{"compound": "CrRh₃", "space_group": "#194", "method": "DFT-r2SCAN", "remark": "metallic, and in good metals electrons carry most of the heat", "Pugh ratio (K/G)": 2.10, "longitudinal sound velocity [km/s]": 5.86, "speed of sound (transverse waves) [km/s]": 3.16, "mean sound velocity vm [km/s]": 3.53, "Debye characteristic temperature [K]": 441, "amorphous limit of the lattice thermal conductivity [W/(m K)]": 1.2}
{"compound": "Tb3Ir3Ga8", "space_group": "Immm", "method": "DFT-r2SCAN", "remark": "metallic, and in good metals electrons carry most of the heat", "Pugh ratio (K/G)": 1.79, "longitudinal sound velocity [km/s]": 4.26, "speed of sound (transverse waves) [km/s]": 2.41, "mean sound velocity vm [km/s]": 2.68, "Debye characteristic temperature [K]": 305, "amorphous limit of the lattice thermal conductivity [W/(m K)]": 0.74}